Computed values

formula & symmetry & system & theory & remark & result \\
\hline
ZrNi$_2$Si$_2$ & I4/mmm, #139 & Cl at an interstitial site & r2SCAN & sensitive to the k-mesh & Cl binding energy (one added atom) -5.00 eV \\
ordered Sr$_{0.8}$Ca$_{0.2}$O & R$\bar{3}$m, #166 & - & r2SCAN & - & calculated min. direct gap 3.95 eV \\
Mn$_{13}$Al$_4$Sb$_2$Si$_2$O$_{28}$ & C2/m, #12 & - & r2SCAN+U & the magnetic order is undecided & maximum local magnetic moment 4.33 μB; magnetisation μ$_{0M}$ 0.10 T; energy of the lowest non-ferromagnetic order relative to the ferromagnetic state -48 meV per magnetic atom \\
hexagonal gallium nitride & - & C incorporated on the N sublattice & the study of a defect (r2SCAN+rVV10, against HSE06's band edges) & - & formation energy of the defect with the Fermi level at mid-gap, under growth conditions that favour it 1.91 eV \\